Simulation summary

1. Cr1 P1 Ti1 in P-62m, hexagonal, at 20 GPa: LDA DOS within ~0.2 eV of EF 0.480 states/eV per atom
2. laffittite (AgHgAsS3): PBE directionally averaged hole effective mass (harmonic mean) 1.159 m_e
3. ordered Si0.5Ge0.5 in Cm, monoclinic, +3% isotropic strain within the (001) plane: PBE a 17.81 Å, b-axis length 4.091 Å, unit-cell parameter c 7.863 Å, ρ 3.607 g/cm^3, average nearest-neighbor distance 2.436 Å, d_min(Si–first shell) 2.401 Å
4. Sc2InAlO6 in P-6m2, on the lattice of Sc2GaAlO6: PBE0 calculated lowest direct band-gap energy E_dir 5.596 eV
5. Y2HfNb in Pmm2: LDA DOS within ~0.2 eV of EF 1.234 states/eV per atom, average Fermi velocity 2.522 10⁵ m/s
6. Cd3 Mg2 S1 Se5 Zn1 in P3m1, trigonal: RPBE formation enthalpy -0.84 eV atom⁻¹
7. Pt1 Si2 Ti1 in Pmma, orthorhombic: PBE DOS within ~0.2 eV of EF 0.517 states/eV per atom
8. S8 V1 W3 in Imm2, orthorhombic, -0.5% uniaxial deformation along [100]: PBE+D3(BJ) V/N 17.0 Å3/atom
9. ordered Mg0.4Hg0.6S in Imm2, orthorhombic: PBEsol0 calculated VBM–CBM gap 2.31 eV
10. bcc bismuth: r²SCAN+D3(BJ) (remark: doubtful) average Fermi velocity 14.19 10⁵ m/s, relative energy vs. the C2/m polymorph 130.8 meV/atom
11. O3 Pb1 Rb2 in Cmc2_1, orthorhombic, -2% isotropic strain within the (001) plane: PET-MAD-S 1.6 (machine-learned potential) strain energy per atom 4.899 meV/atom, mean in-plane normal stress in the tension-positive convention -1.996 GPa
12. Pb2HfTiO6 in P4mm: SevenNet-0 (machine-learned potential) GH 42.98 GPa, Young's modulus (Voigt–Reuss–Hill average) 112.8 GPa, relative energy vs. the Imm2 polymorph -11.26 meV/atom